the gas-phase reaction MoOF → MoO + F was studied in PBE0-D3(BJ), where its enthalpy of reaction at 298 K equals 572.8 kJ mol⁻¹ and its reaction entropy at 298 K and 1 bar equals 112 J/(mol K).
the gas-phase abstraction reaction of TaCl₅ with CH₃ to give TaCl₄ and CH₃Cl was studied in r2SCAN-D4//ωB97X-D3(BJ) (remark: the same calculation in ωB97M-V missed its lab check on transition metals' reaction enthalpies; strong spin-orbit coupling is left out), where its ΔH_rxn at 298 K equals 29.1 kJ mol⁻¹.
Within PBE0-D3(BJ), the gas-phase reaction SiCl2(CH3)2 → SiClCH3 + CH3Cl (remark: not checked against measurements) is found to have an enthalpy of reaction at 298 K of 373.2 kJ mol⁻¹ and a reaction entropy at 298 K and 1 bar of 171 J/(mol K).
Within ωB97M-V//ωB97X-D3(BJ), the exchange reaction TiF₄(g) + SiH₂Cl₂(g) → TiClF₃(g) + SiH₂ClF(g) (remark: not checked against measurements) is found to have a ΔH_rxn at 298 K of -14.8 kJ mol⁻¹, a reaction Gibbs energy ΔrG at 100 °C and 1 bar of -20.9 kJ mol⁻¹, a reaction Gibbs energy ΔrG at 200 °C and 1 bar of -22.4 kJ mol⁻¹, a reaction Gibbs energy ΔrG at 300 °C and 1 bar of -23.9 kJ mol⁻¹ and a reaction Gibbs energy ΔrG at 400 °C and 1 bar of -25.4 kJ mol⁻¹.
the gas-phase reaction Al(OEt)3 + H2O → Al(OH)(OEt)2 + EtOH was studied in PBE0-D3(BJ) (remark: not checked against measurements), where its enthalpy of reaction at 298 K equals -0.3 kJ mol⁻¹ and its reaction entropy at 298 K and 1 bar equals 30 J/(mol K).
Within CCSD(T)//PBE0-D3(BJ), the gas-phase reaction GeCp2 + H2O → GeCp(OH) + CpH (remark: not checked against measurements) is found to have an enthalpy of reaction at 298 K of 0.0 kJ mol⁻¹.
the gas-phase abstraction Ir(MeCp)(chd) + CH3 → Ir(cyclo[CH2CHCHCHCHCH])(MeCp) + CH4 (chd: 1,3-cyclohexadiene) was studied in ωB97M-V//ωB97X-D3(BJ) (remark: this method missed its lab check on transition metals' reaction enthalpies), where its ΔH_rxn at 298 K equals -62.5 kJ mol⁻¹, its reaction Gibbs energy ΔrG at 100 °C and 1 bar equals -62.6 kJ mol⁻¹, its reaction Gibbs energy ΔrG at 200 °C and 1 bar equals -62.7 kJ mol⁻¹, its reaction Gibbs energy ΔrG at 300 °C and 1 bar equals -62.8 kJ mol⁻¹ and its reaction Gibbs energy ΔrG at 400 °C and 1 bar equals -62.8 kJ mol⁻¹.
Within RPBE//PBE0-D3(BJ), the gas-phase reaction RhF6 → RhF4 + F2 (remark: not checked against measurements) is found to have an enthalpy of reaction at 298 K of 247.6 kJ mol⁻¹.